{"compound": "InFI → InF + I (gas phase)", "method": "B2GP-PLYP-D3(BJ)//ωB97X-D3(BJ)", "remark": "not checked against measurements", "energy required to break the bond at T = 0 K [eV]": 0.74}
{"compound": "wurtzite CdSe", "system": "W dopant on a Cd site, in the growth that favours it most, with chemical potentials relative to the elements of 0 eV for W and -0.53 eV for Cd", "method": "r2SCAN+rVV10 with HSE06 band edges", "remark": "an unsure finite-size correction; not checked against measurements", "energy of formation for net charge +4 with the electron chemical potential at the VBM [eV]": 1.19, "energy of formation for net charge +3 with the electron chemical potential at the VBM [eV]": 0.95}
{"compound": "an isolated pair of neutral Ag and Pb atoms", "system": "lowest electronic state found, classical scattering by the repulsive part of the potential, by centre-of-mass energy", "method": "scalar-relativistic MP2", "remark": "not checked against measurements", "transport cross section at 100 eV [Å²]": 5.80, "transport cross section at 300 eV [Å²]": 3.85}
{"compound": "amorphous Ga-Zn-O with Ga:Zn = 1:2", "system": "O atom (of a hydroxyl; neighbours Zn at 2.00 Å (which has 4 O), Zn at 2.06 Å (4 O), Zn at 2.08 Å (4 O); H at 0.970 Å; 0.97 Å from the defect) at interstitial H (charge -1; as a hydroxyl; nearest metals Zn at 2.4 Å, Ga at 2.5 Å, Zn at 2.5 Å, Zn at 2.5 Å and Ga at 3.0 Å)", "method": "r2SCAN ΔSCF", "remark": "a learned potential made the glass; metals trap two of the electrons, and in HSE06 such forms are almost never as stable as charge +1; without the cell's charged background, about 0.2 eV higher per unit of positive charge", "O 1s BE shift vs. mean O BE of the defect-free film [eV]": 1.56}
{"compound": "N2 adsorbed on Mo/N-terminated β-Mo2N(001)", "method": "rev-vdW-DF2", "remark": "this method missed its lab check", "adsorbate binding energy (negative = attractive) [eV]": -1.45, "formation energy with NH3(g) and H2(g) as reference states [eV]": 0.24}
{"compound": "pseudomorphic Au on Ru(0001)", "system": "1 monolayer", "method": "r2SCAN+rVV10", "WF [eV]": 5.11, "minimum interatomic distance between the first monolayer and substrate Ru [angstrom]": 2.90, "Bader charge q per atom, first atomic layer [e]": -0.12, "absolute value of the Hirshfeld-projected spin moment per atom, top layer [Bohr magnetons]": 0.00, "top-layer d-band center, εd − EF [eV]": -4.22}
{"compound": "amorphous In-Ga-Zn oxide (In:Ga:Zn = 2:1:2)", "system": "O atom (bonded to 1 In and 3 Zn; 2.45 Å from the defect) at an O vacancy (charge +2; the missing O was bonded to 1 Ga and 3 Zn; nearest metals Ga at 2.1 Å, Zn at 2.2 Å, Zn at 2.3 Å, Zn at 2.7 Å and Zn at 3.2 Å)", "method": "DFT (r2SCAN)", "remark": "such values missed their lab check; a learned potential made the glass; includes a lasting rearrangement of the glass", "¹⁷O NMR quadrupolar coupling parameter C_Q [MHz]": -1.75, "electric field gradient asymmetry parameter": 0.68}
{"compound": "rutile TiO2 with 1 Al_Ti and 1 H_i per 8-f.u. cell", "system": "lowest arrangement found, (101) film clamped to the lattice of IrO2, space group P1", "method": "r2SCAN+rVV10", "remark": "not checked against measurements; for one orientation of the dopants", "energy cost of straining the stress-free cell [meV per formula unit]": 7.8, "in-plane stress (σxx + σyy)/2 (tensile positive) [GPa]": -2.3, "in-plane strain ε∥ applied via the basal lattice parameter (> 0 for tension) [%]": -2.29, "film in-plane strain set through cell parameter c (positive in tension) [%]": 7.42}
{"compound": "Si36N22C28H54 model of a-SiCN:H at 39 at% H", "system": "one HF molecule, at one cell's bottleneck, centred 2.38 Å from the nearest atom of the undisturbed glass, closest contact H to H 1.96 Å", "method": "r2SCAN+rVV10", "remark": "the glass is a bond-switching model; for the intact gas, which may also react with the glass; the barrier is only a lower bound for its path; the top is approximate, as no saddle converged", "hop length d over the migration barrier [angstrom]": 0.8, "largest net atomic displacement in the glass network on barrier crossing [angstrom]": 0.3, "single-hop migration barrier from the shallower site (coarser settings) [eV]": 0.00, "Em of that single hop from its lower-energy site (coarser settings) [eV]": 0.08}
{"compound": "(11-20) twin boundary in TaN of WC structure type", "method": "DFT (r2SCAN)", "remark": "not checked against measurements", "work of separation relative to the crystal's relaxed free surfaces [J m⁻²]": 5.83, "work of cohesion of the perfect crystal across the grain-boundary planes [J m⁻²]": 6.77}
{"compound": "beta-Si3N4", "space_group": "P6_3/m, #176", "system": "Os dopant on a Si site, net spin 1 μB at charge -5 and 0 μB at charge -6", "method": "hybrid DFT (HSE06)", "remark": "an unsure charge correction", "configuration coordinate displacement ΔQ for the -5/-6 transition [amu^½ Å]": 1.31, "ΔR_max between charge states -5 and -6 [angstrom]": 0.11}
{"compound": "HfO2", "space_group": "Pca21", "system": "H on O's site, on the 4a site with 4 Hf + 3 O neighbours at a mean 2.33 Å, with the pure elements as reservoirs", "method": "rev-vdW-DF2 with HSE06 band edges", "remark": "not checked against measurements", "formation energy for EF in the middle of the band gap [eV]": 4.43, "equilibrium charge state for a mid-gap Fermi level [e]": 1}
{"compound": "polar orthorhombic Hf0.5Zr0.5O2 (space group 29) with cation-site Sc at 12.5% and compensating O vacancies on 3.12% of the O sublattice", "system": "(001) film at +2% biaxial strain, one quasi-random Hf14Zr14Sc4O62 cell", "method": "DFT-PBEsol", "remark": "not checked against measurements", "unit-cell parameter a [angstrom]": 5.313, "b-axis lattice parameter [angstrom]": 5.138, "cell parameter c [angstrom]": 5.019}
{"compound": "methylated amorphous SiO2 as a model for SiOCH, with 2.8 Si–CH3 nm⁻² and 1.4 OH nm⁻²", "system": "diethyl sulfide adsorbed, 1.45 nm² cell", "method": "transition-state theory on rev-vdW-DF2//r2SCAN+rVV10", "remark": "not checked against measurements; one patch of a glass that a learned potential made; the slab may have a lower form", "Arrhenius activation energy of molecular desorption at 250 °C [eV]": 0.60, "log10 k_des (k_des in s⁻¹) for desorption of the intact molecule at 150 °C": 9.4, "log10 k_des (k_des in s⁻¹) for desorption of the intact molecule at 250 °C": 10.7, "log10 k_des (k_des in s⁻¹) for desorption of the intact molecule at 350 °C": 11.6, "log10 k_des (k_des in s⁻¹) for desorption of the intact molecule at 450 °C": 12.3}
{"compound": "reaction (Cp)* → cyclo[CCHCHCHCH]* + H* on Rh(111) precovered with 4.0 CO per nm²", "system": "1.01 nm² cell", "method": "harmonic transition-state theory on optB88-vdW//rev-vdW-DF2", "remark": "the same calculation in rev-vdW-DF2 missed its lab check on clean surfaces' barriers", "log10(kf/s⁻¹) at 200 °C": 1.2, "log10(kf/s⁻¹) at 300 °C": 3.3, "log10(kf/s⁻¹) at 400 °C": 4.8, "log10 kb (s⁻¹ per site, unit coverages) at 300 °C": 9.8}
{"compound": "bixbyite In2O3", "system": "Fe dopant on an In site, charge +1, spin 2, on the In site with 6 O at a mean 2.19 Å, about C2 symmetry, nucleus: In with 6 O at 2.17 to 2.21 Å, 3.36 Å from the atom with the most spin, mean of 2 alike", "method": "DD-PBE0 on HSE06 geometries", "remark": "the isotropic part lacks core polarization", "¹¹⁵In isotropic hyperfine constant [MHz]": 3.35, "¹¹⁵In dipolar hyperfine coupling T (A∥ = A_iso + 2T) [MHz]": 0.58}
{"compound": "zinc-blende GeSi", "space_group": "F-43m", "system": "Se on Ge's site, ordered model, charge +2, no free-carrier scattering, 1e20 defects/cm³", "method": "PBEsol (partly with r2SCAN force constants) + T-matrix and Boltzmann transport", "remark": "the same calculation in r2SCAN missed its lab check on dopants that give free carriers; from a small supercell, whose images affect the defect strongly; the real, disordered material conducts heat much less well", "mean defect scattering rate of 0.5 THz phonons [ns⁻¹]": 0.0052, "mean defect scattering rate of 1 THz phonons [ns⁻¹]": 0.086, "mean defect scattering rate of 1.5 THz phonons [ns⁻¹]": 0.48, "mean defect scattering rate of 2 THz phonons [ns⁻¹]": 2.1, "mean defect scattering rate of 3 THz phonons [ns⁻¹]": 27, "mean defect scattering rate of 4 THz phonons [ns⁻¹]": 10}
{"compound": "gaseous HCHO", "system": "name: formaldehyde", "method": "ωB97M-V without VV10//ωB97X-D3(BJ)", "total dipole moment [D]": 2.40}
{"compound": "β-Ga2O3 (C2/m) with 8.33% Nb occupancy of the Ga sublattice (N_Nb = 3.2×10²¹ cm⁻³)", "system": "periodic array of neutral dopants, site beside 6 O, at the undoped r2SCAN lattice, site symmetry m", "method": "DFT (r2SCAN)", "remark": "not checked against measurements", "mean radius R1 of the first coordination shell of Nb [angstrom]": 2.104, "minimum nearest-neighbour distance of Nb [angstrom]": 2.016, "longest first-neighbour distance around the niobium atom [angstrom]": 2.170, "shift of Nb away from its nominal lattice site [angstrom]": 0.04, "net magnetisation per impurity atom [Bohr magnetons]": 1.82, "mean undoped-host bond length at the substitution site [angstrom]": 1.998}
{"compound": "dissociation of gaseous Si(OH)4 into Si(OH)3 and OH", "method": "PBE0-D3(BJ)//ωB97X-D3(BJ)", "remark": "not checked against measurements", "energy required to break the bond at T = 0 K [eV]": 5.62}
{"compound": "amorphous InGaZnO4 generated with a cooling rate of 270 K/ps", "system": "O atom (bonded to 1 In, 1 Ga and 2 Zn; 3.77 Å from the defect) at an O vacancy holding one H (charge -1; as H on metal; the missing O was bonded to 1 In, 1 Ga and 2 Zn; nearest metals Ga at 1.9 Å, In at 2.2 Å, Zn at 2.2 Å, Zn at 2.7 Å and Zn at 3.6 Å)", "method": "DFT (r2SCAN)", "remark": "such values missed their lab check; a learned potential made the glass; it may ionize in a larger cell; metals trap two of the electrons, and in HSE06 such forms are almost never as stable as charge +1", "¹⁷O NMR quadrupolar coupling parameter C_Q [MHz]": -2.49, "electric field gradient asymmetry parameter": 0.44}
{"compound": "bare Si(100)-p(2×2) surface with asymmetric dimers", "system": "one impact of a neutral 25 eV Cl atom, incident along the normal, aimed at a point 0.1 Å from the highest Si atom, on a line that passes 0.10 Å from Si at the top and 1.82 Å from Si 1.4 Å below the top, slab at 0 K", "method": "r2SCAN molecular dynamics", "remark": "not checked against measurements; one trajectory, not a mean", "relaxed depth of the Cl that stays (below the host's highest atom, negative above it) [Å]": 0.100, "number of the slab's bonds left broken (between the atoms that remain, after relaxing)": 13, "number of new bonds in the slab (between the atoms that remain, after relaxing)": 17}
{"compound": "solid C4H9F3Ge (SMILES [CH3][Ge]([CH3])([CH3])[C](F)(F)F)", "system": "molecular crystal, space group P21/m, 2 formula units per primitive cell, hypothetical packing copied from the Si analogue", "method": "rev-vdW-DF2", "remark": "this method missed its lab check on differences between like compounds; melting and decomposition are ignored; this functional's sublimation energies depend on the pseudopotentials", "vapour pressure at -100 °C expressed as log₁₀(p/Pa)": -1.1, "vapour pressure at -50 °C expressed as log₁₀(p/Pa)": 2.3, "vapour pressure at 0 °C expressed as log₁₀(p/Pa)": 4.4, "vapour pressure at 25 °C expressed as log₁₀(p/Pa)": 5.2, "T_sub(P_vap = 1 Torr) [K]": 220}
{"compound": "CHCl2I → CHCl2 + I (gas phase)", "method": "r2SCAN-D4//ωB97X-D3(BJ)", "remark": "not checked against measurements", "energy required to break the bond at T = 0 K [eV]": 1.68}
{"compound": "amorphous indium gallium zinc oxide with an atomic ratio of In:Ga:Zn = 1:3:6", "system": "In atom (neighbours O at 2.08, 2.14, 2.14, 2.16 and 2.19 Å; nearest metal Zn at 3.17 Å; 5.1 Å from the defect) at an O vacancy (charge +1; the missing O was bonded to 1 In, 1 Ga and 2 Zn; nearest metals Ga at 1.9 Å, Zn at 2.0 Å, Zn at 2.3 Å, In at 2.8 Å and Ga at 3.5 Å)", "method": "DFT (r2SCAN)", "remark": "a learned potential made the glass; this form is never the stable one in HSE06", "Ns↑ − Ns↓ in the atom's PAW sphere [electrons]": 0.003, "np↑ − np↓ within the atomic PAW sphere [electrons]": 0.002, "nd↑ − nd↓ in the atom's PAW sphere [electrons]": 0.000}
{"compound": "W ad-cluster of 5 atoms on Cu(100)", "system": "lowest form found, unreacted with the surface", "method": "r2SCAN+rVV10", "remark": "this method missed its lab check; rests on an intact structure that is metastable against reacting with the surface", "Eb/n relative to isolated adatoms (positive = attractive) [eV]": 2.41, "reaction energy for cluster(N) → cluster(N−1) + isolated adatom, all adsorbed [eV]": 2.62, "E/atom above the bulk metal [eV]": 2.41, "per-atom atomization energy of the supported cluster, to free atoms and the bare surface [eV]": 5.94, "splitting energy into 3-atom + 2-atom adsorbed clusters [eV]": 3.03}
{"compound": "WS2/Al2Se3 heterobilayer with polar α-In2Se3-type Al2Se3", "system": "2×2 on √3×√3 cells, rotated by 30°, the polar layer strained to fit, the polar layer's dipole away from WS2, which lies on its sixfold side", "method": "r2SCAN+rVV10", "remark": "not checked against measurements", "ΔEv (WS2 edge minus polar-layer edge) [eV]": 0.773, "WS2 VB edge position relative to E_vac below the polar layer [eV]": -3.866, "CB offset of WS2 measured from the polar layer's CB edge [eV]": 0.866, "ECB of WS2 on the vacuum scale (zero in the vacuum beneath the polar layer) [eV]": -1.934}
{"compound": "interstitial O in amorphous Ga2O3", "system": "at a site where it rests at charge 0 as a peroxide ion, with O bonded to Ga at 1.97 Å, Ga at 1.98 Å, and O bonded to Ga at 1.94 Å, Ga at 1.95 Å", "method": "HISS", "remark": "a learned potential made the glass; not checked against measurements, and a related check on crystals missed; a single hole may be bound too weakly; one site in one model", "effective U of the defect [eV]": -0.71}
{"compound": "amorphous In-Ga oxide (In:Ga = 1:5)", "system": "Ga atom (neighbours O at 1.86, 1.86, 1.89 and 1.89 Å; H at 2.07 Å; nearest metal In at 2.98 Å; 2.07 Å from the defect) at interstitial H (charge 0; as H on metal; nearest metals Ga at 2.1 Å, Ga at 2.1 Å, Ga at 2.6 Å, Ga at 3.0 Å and Ga at 3.1 Å)", "method": "HSE06 on r2SCAN geometries", "remark": "a learned potential made the glass; this method's Ga and In couplings were 30 to 70% too small in two measured radicals; the isotropic part lacks core polarization; this form is never the stable one in HSE06", "isotropic hyperfine coupling a_iso of gallium-69 [MHz]": -131, "smallest-magnitude principal value of the ⁶⁹Ga hyperfine tensor [MHz]": -120, "intermediate-magnitude principal component of the gallium-69 hyperfine interaction [MHz]": -135, "largest-magnitude principal value of the ⁶⁹Ga hyperfine tensor [MHz]": -138}
{"compound": "reaction Mo(CH2CHCH2)Cp(CO)2* → Mo(CH2CHCH2)Cp(CO)* + CO* on Mo(110) precovered with 2.9 CH2CHCH2 per nm²", "system": "1.75 nm² cell", "method": "rev-vdW-DF2", "remark": "this method missed its lab check on clean surfaces' barriers; the layer rearranges into a higher form than its reference, and a lower one may exist; the search may have missed a lower arrangement of the layer; only an estimate, as no saddle converged", "apparent activation energy relative to the gas-phase reactant [eV]": -1.89, "coverage-induced shift of the transition-state energy from its clean-surface value, both relative to the gas phase [eV]": 2.90}
{"compound": "isolated slab with 8 metal-atom layers built from bulk P21/c ZrO2 in the (111) orientation", "system": "with 4 × (O replaced by 2 F) on each face per 49 Å² cell", "method": "r2SCAN+rVV10", "remark": "not checked against measurements", "interlayer spacing between cation layers 1 and 2 (numbered from the surface, averaged over both faces) [angstrom]": 2.921, "interlayer spacing between cation layers 2 and 3 (numbered from the surface, averaged over both faces) [angstrom]": 2.842, "interlayer spacing between cation layers 3 and 4 (numbered from the surface, averaged over both faces) [angstrom]": 2.843, "interlayer spacing between cation layers 4 and 5 (numbered from the surface, averaged over both faces) [angstrom]": 2.842}
{"compound": "4H-SiC", "space_group": "P6_3mc, #186", "system": "carbon vacancies, 4H polytype, hexagonal (h) C site, charge +2, no free-carrier scattering, 1e20 defects/cm³", "method": "HSE06 (partly with r2SCAN force constants) + T-matrix and Boltzmann transport", "remark": "the same calculation in r2SCAN missed its lab check on dopants that give free carriers; the defect's scattering is probably a little low; from a small supercell, whose images affect the defect strongly; a lower structure may have been missed; this charge state may not be the stable one", "mean defect scattering rate of 2 THz phonons [ns⁻¹]": 0.54, "mean defect scattering rate of 3 THz phonons [ns⁻¹]": 3.7, "mean defect scattering rate of 4 THz phonons [ns⁻¹]": 22, "mean defect scattering rate of 6 THz phonons [ns⁻¹]": 290, "mean defect scattering rate of 8 THz phonons [ns⁻¹]": 100, "mean defect scattering rate of 12 THz phonons [ns⁻¹]": 99}